First-principles data

Crystal, System, Functional, Remark, Result
cleavage of the Sn–O bond in the tin-oxo resist model cluster Sn(CH3)(OH)2-OSn(OH)2CH3 by aqueous H3PO4, "explicit solvation by 3 extra H2O, etchant conc. 1 M, alternate mechanism to the lowest found, via initial addition of the new ligand to the metal", LC-ωPBE-D3(BJ)/SMD//B3LYP-D4, "this method missed its lab check; rough, as a constrained structure stands in for a saddle; the metal has fewer neighbors than in many solids, so may react far more easily than its film; the metal may hold too few waters; ωB97M-V's barriers on metals are below measured ones; forms with a further bridge, which can be much lower, were left out", "effective activation Gibbs energy at 25 °C (maximum rise above the lowest preceding minimum, reactants included) 33.2 kJ/mol"
Al/Ir-terminated IrAl(110) with adsorbed CH2CCH2, -, r2SCAN+rVV10//rev-vdW-DF2, the same calculation in rev-vdW-DF2 missed its lab check, adsorption energy (negative values indicate binding) -2.01 eV; formation energy with CH4(g) and H2(g) as reference states 3.19 eV